Relaxed structures from a DFT study of the reaction N-SiH2(NMe2)* + NH3 → N-SiH2(NH2)* + HNMe2 (co-reactant's ligand exchange; following N-H* + SiH2(NMe2)2 → N-SiH2(NMe2)* + HNMe2; the grafted Si is bonded to one NH of the surface) on β-Si3N4(0001) with 6.0 NH2 and 6.0 NH per nm²

They can include metastable forms, forms that only their symmetry keeps from distorting, and reference structures, such as a clean host or a free molecule. Many lattices were held, and may come from another functional. Learned potentials proposed many of the starting structures, and made any amorphous part.

A slab (48 H, 70 N and 46 Si atoms), relaxed in r2SCAN+rVV10 with the first 60 atoms held:
164
Lattice="13.1581 0 0 -6.5791 11.3953 0 0 0 27.5" pbc="T T F"
H 10.907 0.976 6
H 6.859 1.361 6
H 1.971 1.461 6
H 4.328 4.775 6
H 0.28 5.159 6
H 8.55 5.26 6
H -2.251 8.573 6
H 6.859 8.958 6
H 1.971 9.058 6
H 4.546 1.866 6.36
H -0.657 2.727 6.36
H 9.268 3.005 6.359
H -2.033 5.664 6.36
H 5.922 6.525 6.36
H 2.69 6.803 6.359
H 4.546 9.463 6.36
H -0.657 10.323 6.36
H -3.89 10.602 6.359
N 8.772 0 7.197
Si 10.487 0.212 7.197
Si 7.731 1.378 7.197
Si 1.52 2.207 7.197
N -0.203 2.392 7.197
N 4.609 2.426 7.197
N 8.752 2.779 7.197
N 2.193 3.798 7.197
Si 3.908 4.011 7.197
Si 1.152 5.177 7.197
Si 8.099 6.006 7.197
N -1.97 6.225 7.197
N 6.376 6.19 7.197
N 2.173 6.577 7.197
N -4.386 7.597 7.197
Si -2.672 7.809 7.197
Si 7.731 8.975 7.197
Si 1.52 9.804 7.197
N -0.203 9.989 7.197
N 4.609 10.023 7.197
N -4.406 10.375 7.197
N 4.386 0 8.649
N 10.985 1.02 8.649
N 1.97 1.372 8.649
N 6.782 1.406 8.649
Si 5.059 1.591 8.649
Si -1.152 2.42 8.649
Si 9.251 3.586 8.649
N -2.193 3.798 8.649
N 4.406 4.818 8.649
N 0.203 5.205 8.649
N 8.549 5.171 8.649
Si -1.52 5.39 8.649
Si 5.427 6.218 8.649
Si 2.672 7.384 8.649
N 4.386 7.597 8.649
N -2.173 8.617 8.649
N 1.97 8.969 8.649
N 6.782 9.003 8.649
Si 5.059 9.188 8.649
Si -1.152 10.017 8.649
Si -3.908 11.183 8.649
N 8.772 0 10.135
Si 10.494 0.201 10.103
Si 7.738 1.391 10.103
Si 1.505 2.208 10.101
N -0.219 2.392 10.094
N 4.617 2.413 10.095
N 8.76 2.792 10.095
N 2.194 3.799 10.132
Si 3.915 3.998 10.102
Si 1.159 5.188 10.101
Si 8.086 6.007 10.102
N -1.961 6.213 10.094
N 6.361 6.189 10.094
N 2.183 6.589 10.094
N -4.386 7.597 10.13
Si -2.665 7.798 10.103
Si 7.738 8.987 10.102
Si 1.506 9.804 10.101
N -0.218 9.989 10.092
N 4.616 10.009 10.095
N -4.401 10.39 10.094
N 4.383 0 11.643
N 10.993 1.001 11.557
N 1.95 1.377 11.555
N 6.793 1.422 11.559
Si 5.073 1.586 11.556
Si -1.163 2.41 11.556
Si 9.249 3.604 11.556
N -2.191 3.801 11.646
N 4.416 4.798 11.556
N 0.218 5.222 11.556
N 8.533 5.175 11.555
Si -1.503 5.389 11.557
Si 5.42 6.205 11.556
Si 2.671 7.398 11.553
N 4.389 7.595 11.647
N -2.169 8.601 11.555
N 1.953 8.971 11.555
N 6.794 9.019 11.556
Si 5.075 9.183 11.556
Si -1.166 10.006 11.55
Si -3.915 11.199 11.555
N -0.157 2.426 12.938
N 4.56 2.444 12.943
N 8.763 2.722 12.936
N 6.427 6.221 12.937
N -2.01 6.258 12.938
N 2.191 6.516 12.939
N -0.156 10.025 12.922
N 4.555 10.047 12.937
N -4.406 10.325 12.938
Si 10.479 0.23 13.023
Si 7.727 1.366 13.017
Si 1.536 2.209 13.018
Si 3.9 4.02 13.018
Si 1.146 5.159 13.018
Si 8.123 6.011 13.018
Si -2.674 7.831 13.026
Si 7.725 8.961 13.017
Si 1.536 9.813 13.012
N 8.773 0.002 13.181
N 2.196 3.797 13.179
N -4.383 7.601 13.178
H 4.119 1.812 13.614
H 9.527 2.666 13.613
H -0.495 3.107 13.619
H -2.421 5.626 13.627
H 2.972 6.425 13.593
H 6.089 6.905 13.616
H 4.169 9.415 13.636
H -3.642 10.272 13.614
H -0.529 10.644 13.638
H 1.804 7.953 14.312
N 10.916 1.134 14.425
N 2.101 1.376 14.423
N 4.34 4.932 14.418
N 0.147 5.097 14.425
N 8.686 5.176 14.42
N -2.258 8.73 14.436
N 2.005 8.948 14.431
N 6.721 8.89 14.423
N 6.745 1.336 14.454
H 11.896 1.352 14.545
H 6.051 2.075 14.492
H 8.386 4.218 14.544
H 5.319 5.151 14.545
H 1.792 0.422 14.55
H -0.512 5.853 14.559
H 6.067 9.647 14.57
H -1.293 8.914 14.682
H 10.509 0.773 15.279
H 7.331 1.371 15.283
H 2.029 1.908 15.28
H 3.911 4.621 15.279
H 0.65 4.896 15.281
H 8.626 5.701 15.283
H -2.779 8.46 15.261
H 7.213 8.659 15.277
H -0.169 10.852 15.879
Si 1.81 9.533 16.028
H 2.798 10.632 16.237
N 0.193 10.035 16.362
H 2.106 8.45 16.999
H -0.131 10.024 17.319

A slab (48 H, 70 N and 46 Si atoms), relaxed in r2SCAN+rVV10 with the first 60 atoms held:
164
Lattice="13.1581 0 0 -6.5791 11.3953 0 0 0 27.5" pbc="T T F"
H 10.907 0.976 6
H 6.859 1.361 6
H 1.971 1.461 6
H 4.328 4.775 6
H 0.28 5.159 6
H 8.55 5.26 6
H -2.251 8.573 6
H 6.859 8.958 6
H 1.971 9.058 6
H 4.546 1.866 6.36
H -0.657 2.727 6.36
H 9.268 3.005 6.359
H -2.033 5.664 6.36
H 5.922 6.525 6.36
H 2.69 6.803 6.359
H 4.546 9.463 6.36
H -0.657 10.323 6.36
H -3.89 10.602 6.359
N 8.772 0 7.197
Si 10.487 0.212 7.197
Si 7.731 1.378 7.197
Si 1.52 2.207 7.197
N -0.203 2.392 7.197
N 4.609 2.426 7.197
N 8.752 2.779 7.197
N 2.193 3.798 7.197
Si 3.908 4.011 7.197
Si 1.152 5.177 7.197
Si 8.099 6.006 7.197
N -1.97 6.225 7.197
N 6.376 6.19 7.197
N 2.173 6.577 7.197
N -4.386 7.597 7.197
Si -2.672 7.809 7.197
Si 7.731 8.975 7.197
Si 1.52 9.804 7.197
N -0.203 9.989 7.197
N 4.609 10.023 7.197
N -4.406 10.375 7.197
N 4.386 0 8.649
N 10.985 1.02 8.649
N 1.97 1.372 8.649
N 6.782 1.406 8.649
Si 5.059 1.591 8.649
Si -1.152 2.42 8.649
Si 9.251 3.586 8.649
N -2.193 3.798 8.649
N 4.406 4.818 8.649
N 0.203 5.205 8.649
N 8.549 5.171 8.649
Si -1.52 5.39 8.649
Si 5.427 6.218 8.649
Si 2.672 7.384 8.649
N 4.386 7.597 8.649
N -2.173 8.617 8.649
N 1.97 8.969 8.649
N 6.782 9.003 8.649
Si 5.059 9.188 8.649
Si -1.152 10.017 8.649
Si -3.908 11.183 8.649
Si 10.492 0.201 10.101
Si 7.738 1.389 10.102
Si 1.505 2.208 10.102
N -0.219 2.393 10.094
N 4.617 2.413 10.095
N 8.76 2.792 10.095
N 2.193 3.799 10.131
Si 3.914 3.997 10.101
Si 1.159 5.189 10.102
Si 8.085 6.006 10.102
N -1.962 6.212 10.094
N 6.36 6.191 10.095
N 2.182 6.59 10.094
N -4.386 7.597 10.132
Si -2.664 7.798 10.102
Si 7.739 8.987 10.1
Si 1.505 9.803 10.105
N -0.219 9.988 10.094
N 4.617 10.01 10.093
N -4.4 10.39 10.094
N 2.193 11.393 10.13
N 4.384 0.002 11.643
N 10.993 1.001 11.554
N 1.95 1.376 11.556
N 6.796 1.42 11.555
Si 5.078 1.587 11.556
Si -1.163 2.409 11.556
Si 9.245 3.601 11.557
N -2.194 3.798 11.648
N 4.413 4.799 11.555
N 0.215 5.221 11.556
N 8.53 5.175 11.557
Si -1.506 5.385 11.556
Si 5.416 6.205 11.555
Si 2.667 7.4 11.553
N 4.386 7.597 11.649
N -2.169 8.601 11.556
N 1.944 8.97 11.564
N 6.795 9.016 11.555
Si 5.076 9.184 11.55
Si -1.165 10.008 11.553
Si -3.912 11.2 11.555
N -0.156 2.423 12.937
N 4.57 2.451 12.94
N 8.751 2.725 12.938
N 6.424 6.224 12.935
N -2.021 6.251 12.936
N 2.194 6.508 12.937
N -0.164 10.028 12.933
N 4.563 10.052 12.931
N -4.402 10.322 12.937
Si 10.475 0.232 13.018
Si 7.722 1.362 13.022
Si 1.538 2.207 13.019
Si 3.902 4.019 13.018
Si 1.145 5.154 13.016
Si 8.118 6.008 13.02
Si -2.68 7.826 13.02
Si 7.726 8.961 13.014
Si 1.526 9.816 13.027
N 8.773 0 13.17
N 2.197 3.796 13.179
N -4.388 7.599 13.186
H 4.159 1.817 13.627
H 9.508 2.677 13.623
H -0.496 3.099 13.622
H -2.437 5.618 13.62
H 2.983 6.405 13.581
H 6.074 6.886 13.627
H 4.169 9.408 13.613
H -3.641 10.272 13.616
H -0.509 10.698 13.622
H 1.834 7.92 14.249
N 10.914 1.129 14.423
N 6.734 1.278 14.433
N 2.102 1.377 14.424
N 4.338 4.935 14.413
N 0.144 5.097 14.421
N 8.676 5.176 14.426
N -2.237 8.727 14.426
N 1.98 8.919 14.425
N 6.72 8.931 14.436
H -0.523 5.848 14.542
H 6.133 9.753 14.541
H 1.797 0.423 14.559
H 11.892 1.347 14.558
H 6.078 2.026 14.606
H 8.372 4.221 14.558
H 5.315 5.141 14.567
H -1.255 8.93 14.559
H 10.477 0.802 15.276
H 7.228 1.002 15.273
H 2.048 1.912 15.281
H 3.863 4.693 15.272
H 0.645 4.913 15.281
H 8.618 5.708 15.284
H -2.66 8.394 15.283
H 7.27 8.788 15.277
H 4.691 8.427 15.738
Si 2.454 9.287 16.018
H 2.526 10.776 16.112
N 3.904 8.445 16.375
H 1.494 8.848 17.07
H 4.195 8.284 17.327

A slab (48 H, 70 N and 46 Si atoms), relaxed in r2SCAN+rVV10 with the first 60 atoms held:
164
Lattice="13.1581 0 0 -6.5791 11.3953 0 0 0 27.5" pbc="T T F"
H 10.907 0.976 6
H 6.859 1.361 6
H 1.971 1.461 6
H 4.328 4.775 6
H 0.28 5.159 6
H 8.55 5.26 6
H -2.251 8.573 6
H 6.859 8.958 6
H 1.971 9.058 6
H 4.546 1.866 6.36
H -0.657 2.727 6.36
H 9.268 3.005 6.359
H -2.033 5.664 6.36
H 5.922 6.525 6.36
H 2.69 6.803 6.359
H 4.546 9.463 6.36
H -0.657 10.323 6.36
H -3.89 10.602 6.359
N 8.772 0 7.197
Si 10.487 0.212 7.197
Si 7.731 1.378 7.197
Si 1.52 2.207 7.197
N -0.203 2.392 7.197
N 4.609 2.426 7.197
N 8.752 2.779 7.197
N 2.193 3.798 7.197
Si 3.908 4.011 7.197
Si 1.152 5.177 7.197
Si 8.099 6.006 7.197
N -1.97 6.225 7.197
N 6.376 6.19 7.197
N 2.173 6.577 7.197
N -4.386 7.597 7.197
Si -2.672 7.809 7.197
Si 7.731 8.975 7.197
Si 1.52 9.804 7.197
N -0.203 9.989 7.197
N 4.609 10.023 7.197
N -4.406 10.375 7.197
N 4.386 0 8.649
N 10.985 1.02 8.649
N 1.97 1.372 8.649
N 6.782 1.406 8.649
Si 5.059 1.591 8.649
Si -1.152 2.42 8.649
Si 9.251 3.586 8.649
N -2.193 3.798 8.649
N 4.406 4.818 8.649
N 0.203 5.205 8.649
N 8.549 5.171 8.649
Si -1.52 5.39 8.649
Si 5.427 6.218 8.649
Si 2.672 7.384 8.649
N 4.386 7.597 8.649
N -2.173 8.617 8.649
N 1.97 8.969 8.649
N 6.782 9.003 8.649
Si 5.059 9.188 8.649
Si -1.152 10.017 8.649
Si -3.908 11.183 8.649
Si 10.492 0.201 10.101
Si 7.738 1.389 10.103
Si 1.505 2.208 10.102
N -0.22 2.392 10.094
N 4.618 2.413 10.095
N 8.76 2.791 10.094
N 2.192 3.799 10.131
Si 3.914 3.998 10.101
Si 1.158 5.189 10.102
Si 8.086 6.007 10.102
N -1.962 6.212 10.094
N 6.361 6.191 10.094
N 2.182 6.59 10.094
N -4.386 7.597 10.133
Si -2.665 7.797 10.101
Si 7.739 8.988 10.101
Si 1.505 9.803 10.103
N -0.219 9.988 10.093
N 4.617 10.01 10.095
N -4.399 10.39 10.095
N 2.193 11.393 10.132
N 4.384 0.003 11.644
N 10.989 1.002 11.554
N 1.951 1.376 11.555
N 6.798 1.419 11.555
Si 5.08 1.588 11.557
Si -1.164 2.408 11.556
Si 9.243 3.6 11.557
N 10.963 3.798 11.648
N 4.411 4.802 11.554
N 0.215 5.222 11.556
N 8.531 5.175 11.555
Si -1.507 5.385 11.556
Si 5.418 6.206 11.555
Si 2.67 7.4 11.554
N 4.388 7.598 11.649
N -2.168 8.601 11.555
N 1.946 8.969 11.561
N 6.796 9.017 11.556
Si 5.077 9.186 11.554
Si -1.166 10.009 11.552
Si -3.912 11.2 11.555
N -0.155 2.424 12.935
N 4.57 2.455 12.937
N 8.746 2.728 12.938
N 6.422 6.22 12.937
N -2.021 6.25 12.937
N 2.193 6.512 12.94
N -0.164 10.028 12.933
N 4.562 10.056 12.934
N -4.403 10.323 12.938
Si 10.473 0.235 13.02
Si 7.717 1.365 13.03
Si 1.538 2.208 13.018
Si 3.901 4.021 13.016
Si 1.145 5.156 13.016
Si 8.117 6.007 13.018
Si -2.683 7.824 13.016
Si 7.724 8.962 13.019
Si 1.527 9.817 13.018
N 8.771 -0.001 13.181
N 2.196 3.797 13.18
N -4.387 7.598 13.184
H 4.174 1.821 13.631
H 9.5 2.683 13.625
H -0.497 3.099 13.62
H -2.444 5.617 13.617
H 2.984 6.402 13.581
H 6.083 6.901 13.618
H 4.205 9.417 13.64
H -3.646 10.279 13.621
H -0.501 10.719 13.606
H 1.843 7.924 14.286
N 10.91 1.147 14.417
N 6.734 1.276 14.432
N 2.098 1.377 14.426
N 4.334 4.936 14.418
N 0.144 5.097 14.422
N 8.677 5.176 14.426
N -2.229 8.723 14.424
N 1.971 8.927 14.432
N 6.72 8.895 14.427
H -0.528 5.843 14.542
H -1.241 8.919 14.527
H 1.782 0.425 14.557
H 11.891 1.35 14.553
H 8.367 4.223 14.561
H 5.315 5.141 14.555
H 6.082 9.665 14.58
H 6.087 2.016 14.652
H 7.15 0.833 15.245
H 10.472 0.826 15.27
H 2.024 1.912 15.282
H 3.895 4.627 15.275
H 0.645 4.911 15.282
H 8.612 5.712 15.281
H -2.63 8.369 15.283
H 7.219 8.664 15.277
Si 2.33 9.406 16.021
H 3.614 10.149 16.168
N 1.155 10.518 16.639
H 0.187 10.224 16.661
H 2.457 8.144 16.806
H 1.378 11.011 17.493

A slab (48 H, 70 N and 46 Si atoms), relaxed in r2SCAN+rVV10 with the first 60 atoms held:
164
Lattice="13.1581 0 0 -6.5791 11.3953 0 0 0 27.5" pbc="T T F"
H 10.907 0.976 6
H 6.859 1.361 6
H 1.971 1.461 6
H 4.328 4.775 6
H 0.28 5.159 6
H 8.55 5.26 6
H -2.251 8.573 6
H 6.859 8.958 6
H 1.971 9.058 6
H 4.546 1.866 6.36
H -0.657 2.727 6.36
H 9.268 3.005 6.359
H -2.033 5.664 6.36
H 5.922 6.525 6.36
H 2.69 6.803 6.359
H 4.546 9.463 6.36
H -0.657 10.323 6.36
H -3.89 10.602 6.359
N 8.772 0 7.197
Si 10.487 0.212 7.197
Si 7.731 1.378 7.197
Si 1.52 2.207 7.197
N -0.203 2.392 7.197
N 4.609 2.426 7.197
N 8.752 2.779 7.197
N 2.193 3.798 7.197
Si 3.908 4.011 7.197
Si 1.152 5.177 7.197
Si 8.099 6.006 7.197
N -1.97 6.225 7.197
N 6.376 6.19 7.197
N 2.173 6.577 7.197
N -4.386 7.597 7.197
Si -2.672 7.809 7.197
Si 7.731 8.975 7.197
Si 1.52 9.804 7.197
N -0.203 9.989 7.197
N 4.609 10.023 7.197
N -4.406 10.375 7.197
N 4.386 0 8.649
N 10.985 1.02 8.649
N 1.97 1.372 8.649
N 6.782 1.406 8.649
Si 5.059 1.591 8.649
Si -1.152 2.42 8.649
Si 9.251 3.586 8.649
N -2.193 3.798 8.649
N 4.406 4.818 8.649
N 0.203 5.205 8.649
N 8.549 5.171 8.649
Si -1.52 5.39 8.649
Si 5.427 6.218 8.649
Si 2.672 7.384 8.649
N 4.386 7.597 8.649
N -2.173 8.617 8.649
N 1.97 8.969 8.649
N 6.782 9.003 8.649
Si 5.059 9.188 8.649
Si -1.152 10.017 8.649
Si -3.908 11.183 8.649
Si 10.492 0.201 10.102
Si 7.738 1.389 10.102
Si 1.505 2.208 10.102
N -0.22 2.392 10.095
N 4.617 2.413 10.095
N 8.761 2.791 10.094
N 2.192 3.799 10.132
Si 3.914 3.998 10.101
Si 1.158 5.189 10.102
Si 8.086 6.007 10.102
N -1.962 6.212 10.094
N 6.361 6.191 10.094
N 2.182 6.59 10.094
N -4.386 7.597 10.133
Si -2.665 7.798 10.101
Si 7.739 8.988 10.102
Si 1.505 9.803 10.103
N -0.219 9.988 10.093
N 4.617 10.01 10.095
N -4.399 10.39 10.095
N 2.193 11.393 10.132
N 4.384 0.003 11.643
N 10.989 1.002 11.555
N 1.951 1.376 11.556
N 6.797 1.419 11.555
Si 5.08 1.588 11.556
Si -1.164 2.407 11.557
Si 9.244 3.6 11.557
N 10.963 3.797 11.647
N 4.411 4.802 11.554
N 0.214 5.223 11.556
N 8.531 5.175 11.555
Si -1.507 5.384 11.555
Si 5.418 6.206 11.554
Si 2.67 7.399 11.553
N 4.388 7.598 11.649
N -2.168 8.601 11.555
N 1.945 8.968 11.561
N 6.796 9.017 11.556
Si 5.077 9.186 11.554
Si -1.166 10.009 11.552
Si -3.912 11.2 11.555
N -0.156 2.423 12.936
N 4.569 2.455 12.936
N 8.746 2.727 12.938
N -2.022 6.249 12.936
N 6.422 6.221 12.936
N 2.193 6.511 12.939
N -0.164 10.031 12.932
N 4.561 10.055 12.934
N -4.403 10.323 12.938
Si 10.473 0.234 13.021
Si 7.716 1.366 13.029
Si 1.538 2.208 13.019
Si 3.9 4.021 13.015
Si 1.145 5.156 13.016
Si 8.117 6.007 13.018
Si -2.683 7.824 13.016
Si 7.724 8.962 13.019
Si 1.527 9.817 13.018
N 8.771 0 13.18
N 2.195 3.797 13.179
N -4.387 7.598 13.184
H 4.172 1.821 13.63
H 9.501 2.683 13.625
H -0.498 3.097 13.622
H -2.445 5.616 13.616
H 2.985 6.4 13.579
H 6.084 6.902 13.617
H 4.203 9.416 13.64
H -3.646 10.279 13.622
H -0.5 10.725 13.603
H 1.844 7.921 14.274
N 10.908 1.143 14.42
N 6.731 1.277 14.429
N 2.098 1.377 14.426
N 4.335 4.937 14.416
N 0.144 5.099 14.422
N 8.676 5.176 14.426
N -2.225 8.723 14.423
N 1.969 8.923 14.428
N 6.721 8.895 14.427
H 5.316 5.143 14.55
H -0.53 5.845 14.538
H -1.236 8.921 14.516
H 1.783 0.424 14.554
H 11.888 1.344 14.562
H 6.084 2.018 14.646
H 8.367 4.222 14.559
H 6.081 9.663 14.582
H 7.145 0.834 15.244
H 10.463 0.827 15.272
H 2.021 1.911 15.282
H 3.898 4.628 15.274
H 0.647 4.921 15.282
H 8.609 5.711 15.281
H -2.615 8.36 15.284
H 7.218 8.659 15.277
Si 2.289 9.39 16.03
H 3.573 10.124 16.218
H 0.131 10.221 16.598
N 1.102 10.503 16.62
H 2.388 8.121 16.809
H 1.295 10.979 17.492
